crystal  space group  case  theory  remark  energy of formation [eV]
Ga2Al3PSb4  Cm, no. 8  neutral vacancy on the Al sublattice (V_Al) (next to 4 Sb), 30-atom cell, chemical potentials of the pure elements  r²SCAN  doubtful  2.57
W2Mo2Se3Te5  P3m1, no. 156  neutral vacancy on the Te sublattice (V_Te) (site 5 of 5), 36-atom cell, chemical potentials of the pure elements  PBE  doubtful: it includes the strain energy of another functional's geometry  1.93
ordered Hf0.75Zr0.25Se2  P-3m1, no. 164  neutral vacancy on the Se sublattice (V_Se) (site 2 of 4), 36-atom cell, chemical potentials of the pure elements  PBE+D3(BJ)  -  3.63
CaF2-type PtAl2  -  neutral vacancy on the Pt sublattice (V_Pt), 48-atom host supercell, Pt-rich regime  PBEsol  doubtful: it includes the strain energy of another functional's geometry  3.70
ordered NbS1.5Te0.5  P3m1, no. 156  neutral vacancy on the Nb sublattice (V_Nb) (6-fold site), 24-atom cell, chemical potentials of the pure elements  PBE+D3(BJ)  -  5.90
PbBi2TiO6 (lead bismuth titanium oxide)  R3, no. 146  neutral vacancy on the Bi sublattice (V_Bi) (site 1 of 2), 30-atom cell, chemical potentials of the pure elements  PET-OMat-S (machine-learned potential)  -  3.61
ordered Ge0.9Si0.1  Cm, no. 8  neutral vacancy on the Ge sublattice (V_Ge) (site 6 of 9), 30-atom host supercell, Si-rich regime  PBEsol  doubtful: it includes the strain energy of another functional's geometry  2.04
ordered In0.5Ga0.5N  P3m1, no. 156  neutral vacancy on the N sublattice (V_N) (next to 1 Ga and 3 In), +1.5% biaxial epitaxial strain on (0001) (ordered-phase indexing), 32-atom simulation cell, elemental phases as reference  PET-OMat-S (machine-learned potential)  -  1.10